Computed values

Si3H8 adsorbed on Si-terminated tetragonal WSi2(112) precovered with 4.8 CH3 per nm², 1.24 nm² cell by optB88-vdW//rev-vdW-DF2 (remark: the same calculation in rev-vdW-DF2 missed its lab check on clean surfaces) => chemisorption or physisorption energy (negative if bound) -0.52 eV, weakening of adsorption relative to the clean surface (positive if weaker) 0.12 eV
Mo(CO)6 on CO-precovered (8.5 nm⁻²) Si-terminated tetragonal MoSi2(112), slab area 1.65 × 10⁻¹⁴ cm² per cell by r2SCAN+rVV10//rev-vdW-DF2 (remark: the same calculation in rev-vdW-DF2 missed its lab check on clean surfaces; the surface itself rearranges; the layer rearranges into a lower form than its reference; an adsorbed state may be short-lived; may include a further rebuilding of the surface; the layer is metastable) => chemisorption or physisorption energy (negative if bound) -0.25 eV, weakening of adsorption relative to the clean surface (positive if weaker) 0.38 eV
Rh(acac)(cod) adsorbed on Rh(211) precovered with 5.6 Al per nm², 1.78 nm² cell, acac: acetylacetonate, cod: 1,5-cyclooctadiene by RPBE//rev-vdW-DF2 (remark: the same calculation in rev-vdW-DF2 missed its lab check on clean surfaces; it may split as it lands) => chemisorption or physisorption energy (negative if bound) -0.40 eV
TiN(111) with a full layer of F in place of the next N layer, with adsorbed CO, molecular adsorption, coverage 1.08 nm⁻² by RPBE (remark: not checked against measurements; an idealized termination; a bond of the surface opens) => E_slab+ads − E_slab − E_ads,free 1.13 eV
SiH(CH3)3* on Mo(110) at an acac precoverage of 2.3 nm⁻², 1.75 nm² cell, acac: acetylacetonate by RPBE//rev-vdW-DF2 (remark: the same calculation in rev-vdW-DF2 missed its lab check on clean surfaces; the layer has a lower arrangement that the search missed) => chemisorption or physisorption energy (negative if bound) 0.31 eV
NH3 adsorbed on Ru(10-15) precovered with 8.9 NH per nm², 1.35 nm² cell by r2SCAN+rVV10//rev-vdW-DF2 (remark: the same calculation in rev-vdW-DF2 missed its lab check on clean surfaces) => chemisorption or physisorption energy (negative if bound) -1.04 eV, weakening of adsorption relative to the clean surface (positive if weaker) 0.44 eV
CH3 adsorbed on the Al/Ir-terminated (110) surface of IrAl precovered with Al at 9.8 nm⁻², slab area 1.02 × 10⁻¹⁴ cm² per cell by RPBE//rev-vdW-DF2 (remark: the same calculation in rev-vdW-DF2 missed its lab check on clean surfaces; the search may have missed a lower arrangement of the layer) => chemisorption or physisorption energy (negative if bound) -2.52 eV, weakening of adsorption relative to the clean surface (positive if weaker) -0.94 eV
CH3 on CH2CHCH2-precovered Ir(211) (1.8 CH2CHCH2/nm²), slab area 1.09 × 10⁻¹⁴ cm² per cell by r2SCAN+rVV10//rev-vdW-DF2 (remark: the same calculation in rev-vdW-DF2 missed its lab check on clean surfaces) => chemisorption or physisorption energy (negative if bound) -2.56 eV, weakening of adsorption relative to the clean surface (positive if weaker) 0.17 eV
OH on clean, adsorbate-free zinc-blende ZnS(110), molecular adsorption, coverage 0.82 nm⁻² by r2SCAN+rVV10 (remark: this method missed its lab check; the gap nearly closes, so it's sensitive to the cell and method) => E_slab+ads − E_slab − E_ads,free -1.24 eV
MeOH adsorbed on GaAs(110), with one OH on each top Ga and one H on each top As, molecular adsorption, coverage 0.74 nm⁻² by RPBE-D3//r2SCAN+rVV10 (remark: not checked against measurements; the surface is metastable, as it has a lower form) => E_slab+ads − E_slab − E_ads,free -0.67 eV
Ge(100)-(2×1) with one Cl on each dimer atom and adsorbed N2H4, molecular adsorption, coverage 0.78 nm⁻² by HSE06-D3//r2SCAN+rVV10 (remark: not checked against measurements) => E_slab+ads − E_slab − E_ads,free -0.59 eV
Hf(NMe2)4 adsorbed on GaN(0001), with three Cl for every four top Ga atoms, molecular adsorption, coverage 0.95 nm⁻² by RPBE-D3//r2SCAN+rVV10 (remark: not checked against measurements; the gap nearly closes, so it's sensitive to the cell and method; the slab has an unscreened polarization field) => E_slab+ads − E_slab − E_ads,free -0.80 eV
SiHMe3 adsorbed on bare Ni(111), molecular adsorption, coverage 1.20 nm⁻² by r2SCAN+rVV10 (remark: this method missed its lab check; at best metastable, as a reacted form is lower in r2SCAN+rVV10) => E_slab+ads − E_slab − E_ads,free -0.49 eV
CH3C(CH3)C(CH3)CH3 adsorbed on the Al/Ru termination of RuAl(110) by RPBE//rev-vdW-DF2 (remark: the same calculation in rev-vdW-DF2 missed its lab check) => chemisorption or physisorption energy (negative if bound) 0.38 eV, formation energy relative to CH4(g) and H2(g) 5.62 eV
W(CO)6 adsorbed on bare rutile TiO2(110), coverage 0.87 per nm², intact by rev-vdW-DF2//r2SCAN+rVV10 (remark: not checked against measurements; depends on the slab's thickness) => E_slab+ads − E_slab − E_ads,free -0.66 eV
SiH2Cl2 on p(2×2)-O/Pt(111), 0.25 ML O in fcc hollows, molecular adsorption, coverage 0.94 nm⁻² by r2SCAN+rVV10 (remark: not checked against measurements; at best metastable, as a reacted form is lower in r2SCAN+rVV10) => E_slab+ads − E_slab − E_ads,free -0.73 eV
OH adsorption on fluorinated bixbyite In2O3(111), F coverage 10.1 nm⁻², molecular adsorption, coverage 0.56 nm⁻² by rev-vdW-DF2//r2SCAN+rVV10 (remark: not checked against measurements; one of several forms of this termination; a bond of the surface opens) => E_slab+ads − E_slab − E_ads,free -1.09 eV
SF6 on a suspended single layer of WS2, molecular adsorption, coverage 0.72 nm⁻² by RPBE-D3//r2SCAN+rVV10 (remark: not checked against measurements) => E_slab+ads − E_slab − E_ads,free -0.21 eV
CpH adsorbed on Al/Cu-terminated η2-CuAl(001) (axes b < c < a) by RPBE//rev-vdW-DF2 (remark: the same calculation in rev-vdW-DF2 missed its lab check) => chemisorption or physisorption energy (negative if bound) -0.63 eV, formation energy relative to CH4(g) and H2(g) 5.87 eV
AlH(CH3)2 adsorbed on the mixed aluminum/rhodium-terminated (110) face of RhAl already covered with 7.9 CH3 species per square nanometer, slab area 1.01 × 10⁻¹⁴ cm² per cell by rev-vdW-DF2 (remark: this method missed its lab check on clean surfaces) => chemisorption or physisorption energy (negative if bound) -0.50 eV
MgCp2 adsorbed on amorphous HfO2 with 6.7 F per nm², molecular adsorption, coverage 0.84 nm⁻² by rev-vdW-DF2//r2SCAN+rVV10 (remark: not checked against measurements; partly dissociated, with a bond stretched by over 18%; one small patch, and a learned potential made the glass; the surface is metastable, as it has a lower form; a bond of the surface opens) => E_slab+ads − E_slab − E_ads,free -1.18 eV
acetylacetone (enol) adsorbed on fluorinated α-Al2O3(0001), with 5.1 terminal F and 5.1 bridging F per nm², coverage 0.73 per nm², intact by r2SCAN+rVV10 (remark: not checked against measurements; a bond of the surface opens) => E_slab+ads − E_slab − E_ads,free -1.89 eV
CF2 on H-precovered Co(0001) at one monolayer, H in fcc hollows, molecular adsorption, coverage 1.19 nm⁻² by vdW-DF2 (remark: not checked against measurements; at best metastable, as a reacted form is lower in r2SCAN+rVV10) => E_slab+ads − E_slab − E_ads,free -0.75 eV
SiHCl3 adsorbed on Ru/Si-terminated CsCl-type RuSi(110) precovered with 6.2 CO per nm², slab area 0.97 × 10⁻¹⁴ cm² per cell by optB88-vdW//rev-vdW-DF2 (remark: the same calculation in rev-vdW-DF2 missed its lab check on clean surfaces) => chemisorption or physisorption energy (negative if bound) -0.64 eV
MoO2Cl2 adsorbed on bare GaP(110), coverage 0.80 per nm², intact by HSE06-D3//r2SCAN+rVV10 (remark: the same calculation in r2SCAN+rVV10 missed its lab check) => E_slab+ads − E_slab − E_ads,free -1.82 eV
adsorbed Cl atom on the Si-terminated (10-12) surface of TaSi2 carrying 5.9 preadsorbed Si per nm², slab area 1.53 × 10⁻¹⁴ cm² per cell by r2SCAN+rVV10//rev-vdW-DF2 (remark: the same calculation in rev-vdW-DF2 missed its lab check on clean surfaces; the search may have missed a lower arrangement of the layer) => chemisorption or physisorption energy (negative if bound) -3.53 eV, weakening of adsorption relative to the clean surface (positive if weaker) 0.20 eV
GeH4 adsorbed on CH3-terminated Si(111), with one CH3 on each top Si atom, molecular adsorption, coverage 0.87 nm⁻² by ωB97M-V//r2SCAN+rVV10 (remark: not checked against measurements) => E_slab+ads − E_slab − E_ads,free -0.18 eV
SiH2Cl2 on Co/Si-terminated CoSi(100) + 0.6 iPr-dad/nm² precoverage, 1.56 nm² cell, iPr-dad: 1,4-diisopropyl-1,4-diazabutadiene by rev-vdW-DF2 (remark: this method missed its lab check on clean surfaces; an adsorbed state may be short-lived) => chemisorption or physisorption energy (negative if bound) -1.93 eV
NbCl5 adsorbed on Si-terminated NbSi2(10-12) precovered with 5.2 I per nm², 1.53 nm² cell by RPBE//rev-vdW-DF2 (remark: the same calculation in rev-vdW-DF2 missed its lab check on clean surfaces) => chemisorption or physisorption energy (negative if bound) 0.27 eV
I adatom on the Si-terminated (011) facet of IrSi, with lattice parameters b < a < c and 8.9 I atoms per nm² preadsorbed, slab area 1.57 × 10⁻¹⁴ cm² per cell by optB88-vdW//rev-vdW-DF2 (remark: the same calculation in rev-vdW-DF2 missed its lab check on clean surfaces; the layer rearranges into a higher form than its reference, and a lower one may exist) => chemisorption or physisorption energy (negative if bound) -0.88 eV, weakening of adsorption relative to the clean surface (positive if weaker) 1.68 eV
adsorbed SiH3N(CH3)2 on the Ni/Si-terminated (111) surface of NiSi at a cyclopentadienyl precoverage of 1.9 nm⁻², slab area 1.54 × 10⁻¹⁴ cm² per cell by optB88-vdW//rev-vdW-DF2 (remark: the same calculation in rev-vdW-DF2 missed its lab check on clean surfaces; an adsorbed state may be short-lived) => chemisorption or physisorption energy (negative if bound) -0.90 eV
InMe3 adsorbed on bare Au(111), coverage 0.86 per nm², intact by r2SCAN+rVV10 (remark: this method missed its lab check; the real surface's reconstruction is left out; at best metastable, as a reacted form is lower in r2SCAN+rVV10) => E_slab+ads − E_slab − E_ads,free -1.11 eV